DFT results

ordered Ga₀.₅Al₀.₅Sb₀.₅As₀.₅ (space group R3m, no. 160) was studied in DFT (LDA), where its transverse speed of sound in a polycrystal equals 2.801 km/s and its elastic Debye temperature equals 316.5 K.
AlInO₃ (space group Imma, no. 74) was studied in DFT-PBEsol, where its transverse speed of sound in a polycrystal equals 4.087 km/s and its elastic Debye temperature equals 628.9 K.
ordered AlAs₀.₅Sb₀.₅ (space group P4̄m2, no. 115) was studied in vdW-DF-cx, where its transverse speed of sound in a polycrystal equals 2.876 km/s and its elastic Debye temperature equals 319.6 K.
Ta₂YLaO₈ (space group C2, no. 5) was studied in DFT-PBEsol, where its transverse speed of sound in a polycrystal equals 2.970 km/s and its elastic Debye temperature equals 422.5 K.